With r2SCAN, we obtain for SrCaCu (space group Cmcm) a shear modulus μ of 11.8 GPa, a modulus of elasticity in tension of 30.0 GPa, a negative ratio of transverse to axial strain of 0.27, a crystal density of 3.12 g/cm^3, a B of 21.6 GPa and an A_U of 0.76. Calculations on InPt4Sm (space group F-43m, #216) with r2SCAN yield a shear modulus μ of 56.8 GPa, a modulus of elasticity in tension of 154 GPa, a negative ratio of transverse to axial strain of 0.35, a crystal density of 15.7 g/cm^3, a B of 174 GPa and an A_U of 0.39. With r2SCAN+rVV10, we obtain for Hf2NbTe2 (space group I4/mmm, #139) a shear modulus μ of 38.5 GPa, a modulus of elasticity in tension of 94.7 GPa, a negative ratio of transverse to axial strain of 0.23, a crystal density of 9.75 g/cm^3, a B of 45.8 GPa and an A_U of 2.6. Calculations on Lu4(Te4O10)(SO4)4 (space group P-1) with r2SCAN yield a shear modulus μ of 27.2 GPa, a modulus of elasticity in tension of 63.0 GPa, a negative ratio of transverse to axial strain of 0.16, a crystal density of 5.27 g/cm^3, a B of 27.3 GPa and an A_U of 1.5. Calculations on Al5Ir4Nb (space group P4/mmm, #123) with r2SCAN yield a shear modulus μ of 125 GPa, a modulus of elasticity in tension of 315 GPa, a negative ratio of transverse to axial strain of 0.26, a crystal density of 11.8 g/cm^3, a B of 220 GPa and an A_U of 0.16. With r2SCAN, we obtain for Co5Hf (space group F-43m, #216) a shear modulus μ of 69.0 GPa, a modulus of elasticity in tension of 184 GPa, a negative ratio of transverse to axial strain of 0.33, a crystal density of 10.5 g/cm^3, a B of 180 GPa and an A_U of 0.95. Calculations on NOZr3 (space group R-3, #148) with r2SCAN yield a shear modulus μ of 111 GPa, a modulus of elasticity in tension of 281 GPa, a negative ratio of transverse to axial strain of 0.26, a crystal density of 6.99 g/cm^3, a B of 194 GPa and an A_U of 0.06. With r2SCAN, we obtain for Au4Ba2Ge3Sn (space group P-4m2, #115) a shear modulus μ of 27.5 GPa, a modulus of elasticity in tension of 73.2 GPa, a negative ratio of transverse to axial strain of 0.33, a crystal density of 9.83 g/cm^3, a B of 72.1 GPa and an A_U of 0.31.